Computed values

* Cu2O grown in a hydrogen ambient (10^−1 bar, 600 °C, anion share 0) with Li at a doping level of 10^18 cm⁻³ and given a post-growth anneal at 400 °C: r2SCAN (remark: hydrogen from H2 or its compound with the anion, whichever gives it the lower chemical potential) acceptor binding energy 0.145 eV, base-10 logarithm of the compensating charge per cubic centimeter 13.69